First-principles data

Within transition-state theory on optB88-vdW//r2SCAN+rVV10, the reaction SiC5H14N* → SiC4H12N* + CH* + H* at a full inhibitor layer of (dimethylamino)trimethylsilane (bound by SiMe3(NMe2) → SiC5H14N* + ½ H2; 1.9 per nm²) on bare Ir(111) (1.59 nm² cell) (remark: r2SCAN+rVV10 missed its lab check on layers' densities and losses; with estimated vibrations) is found to have an Arrhenius Ea of the forward reaction at 250 °C of 0.54 eV, a log10 k_fwd (k_fwd in s⁻¹) at 250 °C of 7.9 and a log10 of the forward rate per site in s⁻¹ at 250 °C, ignoring the reverse reaction of 7.9. The reaction C3H10NSi* → CH3* + C2H7NSi* at a full inhibitor layer of hexamethyldisilazane (bound by SiMe3(NHSiMe3) → SiC3H10N* + SiC3H9*; 1.3 per nm²) on clean Mo(110) (1.54 nm² cell) was studied in transition-state theory on rev-vdW-DF2//r2SCAN+rVV10 (remark: r2SCAN+rVV10 missed its lab check on layers' densities and losses; with estimated vibrations), where its Arrhenius Ea of the forward reaction at 250 °C equals 0.80 eV, its log10 k_fwd (k_fwd in s⁻¹) at 250 °C equals 4.8 and its log10 of the forward rate per site in s⁻¹ at 250 °C, ignoring the reverse reaction equals 4.8. The reaction C4H11O3Si* + H* → Si(nBu)(OH)3 at a full inhibitor layer of butyltrihydroxysilane (bound by Si(nBu)(OH)3 + OH* → SiC4H11O3* + H2O; 4.2 per nm²) on a-HfO2 (6.7 OH/nm²) (1.19 nm² cell) was studied in transition-state theory on ωB97M-V//r2SCAN+rVV10 (remark: r2SCAN+rVV10 missed its lab check on layers' densities and losses; one patch of a glass that a learned potential made; the reference surface relaxed to a lower form), where its Arrhenius Ea of the forward reaction at 250 °C equals 0.85 eV, its log10 k_fwd (k_fwd in s⁻¹) at 250 °C equals 5.0, its log10(k_−1/s⁻¹) for the reverse step at 250 °C equals 8.0, its Arrhenius desorption energy E_des of the gaseous product, T = 250 °C equals 2.29 eV and its log10 of the rate coefficient for desorption of the gaseous product in s⁻¹ at 250 °C equals -0.6. The reaction C3H4F3S* → C3H4F3* + S* at a full inhibitor layer of CF3C2H4SH (bound by CF3C2H4SH → C3H4SF3* + ½ H2; 6.1 per nm²) on clean Cu(111) (1.48 nm² cell) was studied in transition-state theory on optB88-vdW//r2SCAN+rVV10 (remark: r2SCAN+rVV10 missed its lab check on layers' densities and losses; a structure isn't fully relaxed; with estimated vibrations), where its Arrhenius Ea of the forward reaction at 250 °C equals 1.37 eV, its log10 k_fwd (k_fwd in s⁻¹) at 250 °C equals -0.1 and its log10 of the forward rate per site in s⁻¹ at 250 °C, ignoring the reverse reaction equals -0.1. Within transition-state theory on rev-vdW-DF2//r2SCAN+rVV10, the reaction C2H5S* → C2H5* + S* at a full inhibitor layer of diethyl disulfide (bound by Et2S2 → 2 C2H5S*; 2.7 per nm²) on clean W(110) (1.48 nm² cell) (remark: r2SCAN+rVV10 missed its lab check on layers' densities and losses; with estimated vibrations) is found to have an Arrhenius Ea of the forward reaction at 250 °C of 0.21 eV, a log10 k_fwd (k_fwd in s⁻¹) at 250 °C of 11.1 and a log10 of the forward rate per site in s⁻¹ at 250 °C, ignoring the reverse reaction of 11.1. Within transition-state theory on rev-vdW-DF2//r2SCAN+rVV10, the reaction C6H12BO3* + H* → C6H13BO3 at a full inhibitor layer of pinacolborane (bound by HBpin + H* → BC6H12O2* + H2; 2.7 per nm²) on a-Al2O3 (7.2 OH/nm²) (1.11 nm² cell) (remark: r2SCAN+rVV10 missed its lab check on layers' densities and losses; one patch of a glass that a learned potential made; the slab has a lower form) is found to have an Arrhenius Ea of the forward reaction at 250 °C of 0.54 eV, a log10 k_fwd (k_fwd in s⁻¹) at 250 °C of 7.9, a log10(k_−1/s⁻¹) for the reverse step at 250 °C of 12.3, an Arrhenius desorption energy E_des of the gaseous product, T = 250 °C of 0.64 eV and a log10 of the rate coefficient for desorption of the gaseous product in s⁻¹ at 250 °C of 12.0. Within transition-state theory on rev-vdW-DF2//r2SCAN+rVV10, the reaction C2H5S2* → C2H4 + HS* + S* at a full inhibitor layer of 1,2-ethanedithiol (bound by ethanedithiol → C2H5S2* + ½ H2; 3.4 per nm²) on bare TiN(100) (1.78 nm² cell) (remark: r2SCAN+rVV10 missed its lab check on layers' densities and losses; a structure isn't fully relaxed; the reference surface relaxed to a lower form; with estimated vibrations) is found to have an Arrhenius Ea of the forward reaction at 250 °C of 1.59 eV, a log10 k_fwd (k_fwd in s⁻¹) at 250 °C of -0.7 and a log10 of the forward rate per site in s⁻¹ at 250 °C, ignoring the reverse reaction of -0.7.